Within PBE, the (101) surface of L10 FePt [P4/mmm] (4.4 Å film) is found to have a net moment of 1.8 μB/atom.
Within revPBE, a two-dimensional crystal of manganese nickel platinum chloride (Mn₂NiPtCl₈) (remark: not the ground state) is found to have a net moment of 1.0 μB/atom.
Within PBEsol, a (001)-oriented slab of Rh-Co compound RhCo (about 8 Å thick ({10-11} on the underlying hexagonal axes), with Pt for the outermost Co) is found to have a net moment of 0.7 μB/atom.
Within r2SCAN, the monoclinic Ni-Fe compound NiFe(100) surface [C2/m] (8.3 Å film) is found to have a net moment of 1.8 μB/atom.